Within PBEsol, SnTiSiGeO7 (space group P1) (remark: doubtful) is found to have an electron band mass of 3.12 m0.